SnGaRbTe<sub>4</sub> (No. 40) by r²SCAN+rVV10 -> magnetic moment 0.00 μB/atom
ReBaO<sub>4</sub>Cl (No. 82) by DFT-r2SCAN -> magnetic moment 0.00 μB/atom
ZrSrAg<sub>2</sub>O<sub>4</sub> (No. 12) by DFT-PBE -> magnetic moment 0.00 μB/atom
Ni<sub>3</sub>Ca<sub>2</sub>F<sub>12</sub> (No. 1) by r²SCAN+U -> magnetic moment 0.00 μB/atom
FeBrCl<sub>2</sub> (No. 58) by r²SCAN+rVV10 -> magnetic moment 0.00 μB/atom
Hg (No. 213) by DFT-r2SCAN -> magnetic moment 0.00 μB/atom
YKF<sub>4</sub> (No. 123) by r²SCAN+rVV10 -> magnetic moment 0.00 μB/atom
Pt<sub>3</sub>La<sub>2</sub>Si<sub>5</sub> (No. 72) by DFT-r2SCAN -> magnetic moment 0.00 μB/atom
PbHgBa (No. 186) by DFT-r2SCAN -> magnetic moment 0.00 μB/atom
Bi<sub>3</sub>TiZr<sub>4</sub> (No. 63) by DFT-PBE -> magnetic moment 0.00 μB/atom
KIn2Br3 (Cmcm) by r²SCAN+rVV10 -> magnetic moment 0.00 μB/atom
Ru<sub>2</sub>MgNaP<sub>2</sub> (No. 99) by DFT-r2SCAN -> magnetic moment 0.00 μB/atom
KSbSe<sub>3</sub> (No. 2) by optB86b-vdW -> magnetic moment 0.00 μB/atom
(H<sub>3</sub>O)Cl·H<sub>2</sub>O (No. 6) by optB86b-vdW -> magnetic moment 0.00 μB/atom
SrFeScO4 (P21/m) by r²SCAN+U+rVV10 -> magnetic moment 0.00 μB/atom
Li<sub>9</sub>SbAs<sub>2</sub> (No. 164) by DFT-HSE06 -> magnetic moment 0.00 μB/atom